the niobium vanadium boride NbVB2 (I41md, no. 109) was studied in PET-OMat-S (machine-learned potential), where its energy of mixing from VB and NbB in the I41/amd structure equals 55.23 meV/atom.